First-principles data

Compound; Case; Functional; Remark; Result
dried amorphous SiO2, with strained, exposed Si and 1.4 free OH per nm²; "Ta atom (in C8H24N4Ta; bonded to 4 N, and to O of the surface) of reacted Ta(NMe2)5 (split into C8H24N4Ta (on O) and C2H6N (on Si)), coverage 0.69 per nm²"; HSE06 ΔSCF on r2SCAN+rVV10 geometries; "not checked against measurements; one small patch, and a learned potential made the glass; the surface is metastable, as it has a lower form; other products may be lower; less sure for a transition metal in a compound"; core-level Ta 4f7/2 binding-energy shift (relative to Ta bonded to 5 N in gaseous Ta(NMe2)5) 0.83 eV
bare cubic TaN(100), distorted; "surface Ta atom (bonded to 5 N, and to 2 C of the adsorbate; 0.6 Å below the adsorbate-free surface's top heavy atom) beside intact adsorbed aniline, coverage 0.65 per nm²"; r2SCAN ΔSCF on r2SCAN+rVV10 geometries; "its lab check passed, but had no case like this; the thin slab distorts; the surface is metastable, as it has a lower form; the slab is probably too thin, so it may be 0.4 eV off"; "Ta 4f7/2 BE shift from the substrate signal -0.20 eV; initial-state Ta 4f7/2 chemical shift referenced to the substrate signal -0.29 eV; screening component of the substrate-referenced tantalum 4f7/2 binding-energy shift 0.09 eV"